Computed values

| Formula | Space group | System | Functional | Result |
|---|---|---|---|---|
| D022 TaNi3 | I4/mmm | (100) surface, 7.2 Å film | DFT-LDA | density of states within about 0.2 eV of the Fermi level 0.983 states/eV per atom |
| FeLa$_{2}$NaO$_{6}$ | R$\bar{3}$, no. 148 | - | PBEsol+SOC | largest spin moment on one atom 2.321 μB; largest orbital moment on one atom, in size 0.003 μB |